We ran rev-vdW-DF2 on the reaction MoO2(acac)2* → MoO2(CH3C(O)CC(CH3)O)(acac)* + H* on Mo(110) precovered with 14.3 Al per nm² (1.75 nm² cell, acac: acetylacetonate) (remark: the barrier may be too high, as the path starts above the reactants' lowest state) and found that its C-H distance in the transition state (breaking bond) is 1.42 Å, its magnitude of the transition state's imaginary frequency (rigid slab) is 723 cm-1, its net Bader charge on the adsorbate in the transition state is -4.77 e and its zero-point correction to the forward barrier is -0.16 eV.

We ran rev-vdW-DF2 on Rh(CH₂CHCH₂)(CO)₂(ads) → Rh(CH₂CHCH)(CO)₂(ads) + H(ads) on Rh(211) at a H precoverage of 11.2 nm⁻² (slab cell with a surface area of 1.07 nm²) (remark: the layer rearranges into a higher form than its reference, and a lower one may exist) and found that its C-H distance in the transition state (breaking bond) is 1.77 Å, its magnitude of the transition state's imaginary frequency (rigid slab) is 513 cm-1, its net Bader charge on the adsorbate in the transition state is -0.24 e and its zero-point correction to the forward barrier is -0.12 eV.

When the bond scission of adsorbed CH₃CCH that gives CH₂CCH* and H* on iridium (100) is calculated with rev-vdW-DF2, the C-H distance in the transition state (breaking bond) is 1.45 Å, the magnitude of the transition state's imaginary frequency (rigid slab) is 703 cm-1, the net Bader charge on the adsorbate in the transition state is -0.28 e and the zero-point correction to the forward barrier is -0.13 eV.

When the reaction CH₃CH(CH₃)OH* → CH₃CH(CH₂)OH* + H* on Ru(0001) precovered with 1.3 DMBD per nm² (1.59 nm² cell, dmbd: 2,3-dimethylbutadiene) is calculated with rev-vdW-DF2, the C-H distance in the transition state (breaking bond) is 1.53 Å, the magnitude of the transition state's imaginary frequency (rigid slab) is 1016 cm-1, the net Bader charge on the adsorbate in the transition state is -0.20 e and the zero-point correction to the forward barrier is -0.18 eV.